Ni 4-mer on Si(111) with a complete CH₃ termination of one CH₃ on every top Si atom, lowest form found, unreacted with the surface / r2SCAN+rVV10 (remark: this method missed its lab check; an atom lies within the surface; may include a change of the surface itself; the lowest form lies wholly beneath the top layer; the flat form isn't level) / binding energy of one atom to the rest of the adsorbed cluster, relative to an isolated adatom (positive if bound): 0.65 eV
HfZrO₄ [Pc, No. 7], aluminum-nitrogen pair (Al_Hf–N_O), polar orthorhombic phase, Hf and Zr in alternate (001) planes, charge +1, spin 1/2, on the O site with 2 Hf and 1 Zr at a mean 2.11 Å, about C1 symmetry, nucleus: Zr with 6 O at 2.03 to 2.22 Å and 1 N at 2.36 Å, 2.36 Å from the atom with the most spin / HSE / quadrupole interaction constant eQV_zz/h for zirconium-91: -30.7 MHz / η: 0.70 / net unpaired spin inside the atomic Voronoi polyhedron: -0.009 electrons / s-orbital spin population in the atom's PAW sphere: -0.002 electrons / integrated d spin density inside the atomic PAW sphere: -0.007 electrons
single Mo atom adsorbed on the Ti(0001) surface at a biaxial tensile strain of 3% / transition-state theory on r2SCAN+rVV10 with PBEsol's prefactor (remark: not checked against measurements; the search for paths was incomplete; functionals disagree on its spin) / single-path hopping rate in the most favourable direction at 25 °C: 3.4e+10 s⁻¹ / single-path hopping rate in the most favourable direction at 100 °C: 7.5e+10 s⁻¹
uncovered Cu(111) surface, reaction N2H4 → NHNH2* + H* (dissociative adsorption), 0.88 nm² cell / r2SCAN+rVV10 (remark: this method missed its lab check on barriers) / Ea from the adsorbed state: 1.25 eV / transition state energy with respect to the isolated reactants: 0.27 eV / reverse activation energy: 1.32 eV / overall energy barrier (largest rise from any state to a later one): 1.25 eV